First-principles data

| formula | symmetry | system | method | remark | formation energy [eV] |
|---|---|---|---|---|---|
| tetragonal Fe1 Mn1 O6 Sr2 | P4/mmm | neutral antisite Mn on the Fe sublattice, 40-atom cell, from the pure elements | r2SCAN | - | -1.42 |
| monoclinic O4 Sr1 Te1 | C2/c | neutral antisite Sr on the Te sublattice, 24-atom cell, from the pure elements | SevenNet-0 (machine-learned potential) | - | 2.59 |
| trigonal ordered Sc$_{0.375}$In$_{0.375}$Al$_{0.25}$N | P3m1 | neutral Al self-interstitial, 32-atom cell, from the pure elements | PBEsol | - | 3.83 |
| orthorhombic Mg2 O3 Zn1 | Cmmm | neutral O vacancy (site 2 of 4), 48-atom cell, from the pure elements | MACE-MPA-0 (machine-learned potential) | doubtful | 6.02 |
| monoclinic Ge2 Ir1 Pt1 | P2$_{1}$/m | neutral Pt vacancy, 32-atom cell, from the pure elements | PET-OMAD-S (machine-learned potential) | - | 1.48 |
| tetragonal Al1 Nb1 Rh2 | P4/mmm | neutral antisite Rh on the Al sublattice, 32-atom cell, from the pure elements | HSE06 | doubtful: it includes the strain energy of another functional's geometry | 3.80 |
| tetragonal Mo5 Pt2 Ti1 | P$\bar{4}$m2 | neutral Ti vacancy, 32-atom cell, from the pure elements | PBEsol | - | 3.44 |
| monoclinic As2 Ba1 Mn1 O8 | C2/m | neutral As vacancy, 36-atom cell, from the pure elements | r²SCAN+rVV10 | not the ground state; doubtful: it includes the strain energy of another functional's geometry | 8.48 |